Calculated properties

Within r2SCAN, an O atom (bonded to 2 In and 2 Ga; 3.65 Å from the defect) at an O vacancy (charge 0; the missing O was bonded to 2 In and 1 Ga; nearest metals Ga at 1.6 Å, In at 2.0 Å, In at 2.6 Å, In at 3.1 Å and In at 3.4 Å) in amorphous In-Ga-O with In:Ga = 2:1 (remark: such values missed their lab check; a learned potential made the glass) is found to have a nuclear quadrupole coupling constant C_Q of ¹⁷O of -2.24 MHz and an EFG asymmetry parameter η of 0.72.

one Fe adatom at the A step of Pt(111), the step with a square microfacet was studied in transition-state theory on r2SCAN+rVV10 with PBEsol's prefactor (remark: this method missed its lab check on barriers; the slab's magnetism may be an artefact; the prefactor is assumed, and may be tenfold off), where its frequency per pathway of exchange descent at the step edge at 25 °C equals 5.3e+06 s⁻¹, its frequency per pathway of exchange descent at the step edge at 100 °C equals 7.8e+07 s⁻¹, its frequency per pathway of exchange descent at the step edge at 250 °C equals 1.7e+09 s⁻¹ and its frequency per pathway of exchange descent at the step edge at 400 °C equals 9e+09 s⁻¹.